Computed values

Q: What does r2SCAN give for an O atom (bonded to 2 In and 1 Ga at 1.83 to 2.10 Å) in low-density a-InGaZnO4 model with ρ = 5.24 g·cm⁻³ (quenched, defect-free, sample ID 8) (remark: such values missed their lab check; a learned potential made the glass)?
A: The oxygen-17 quadrupolar coupling C_Q is 5.37 MHz and the electric-field-gradient (EFG) asymmetry η is 0.42.

Task: estimate the ωB97M-V/SMD//B3LYP-D4 result for the first transition state of Zr-O bond breaking in the wet etching of ZrO2 by aqueous H2PO4⁻ (cluster model Zr(OH)3-OZr(OH)3) (3 further explicit waters, etchant at 1 mol/L, a path on which the metal first binds the new group; at this point: Zr-O forms).
Answer: Zr–O(leaving group) Wiberg bond index 0.87, intrinsic atomic orbital partial charge on the central zirconium atom 1.76 e, intrinsic atomic orbital (IAO) charge of the departing oxygen -0.83 e and WBI of the forming Zr–O bond 0.07